Computed values

HISS predicts that the Cl_O defect in a-Ga-Zn-O (Ga/Zn = 5/1) (remark: a learned potential made the glass; not checked against measurements) has a standard deviation across sites of the reaction energy ΔE for V_O (q = 0) + ½Cl2 → filled vacancy (q = +1) at E_F = E_CBM of 0.70 eV.